First-principles data

| crystal | space group | method | result |
|---|---|---|---|
| Ca2ZnO3 | Immm | r2SCAN0 | volume 13 Å³ per atom |
| IrFe₃N | Pm3̄m | GGA-PBEsol | calculated energy band gap 0.0 eV |
| GaCuMgSe₃ | Cm | r²SCAN | ⟨d⟩ from the Cu site to its 4 NNs 2.420 Å |
| PdHf₂Mg₂ | I4/mmm | GGA-PBEsol | volume 20 Å³ per atom |